orthorhombic Mo3Al2Si4 in No. 21
functional: r2SCAN
average volume per atom: 13.9 Å³ per atom